DFT results

1L-GeS in the SnS-type phase, εxx = εyy = -4%, uniform P → −P switching in a fixed cell by HSE06 on r²SCAN+rVV10 geometries (remark: not checked against measurements; not at this method's own saddle) => switching barrier Eb 461.23 meV per 4-atom cell
an SnS-type monolayer of SnTe, at +4% strain along the armchair axis with the other axis held, uniform polarization reversal at fixed lattice by DFT (LDA) (remark: not checked against measurements) => switching barrier Eb 9.20 meV per 4-atom cell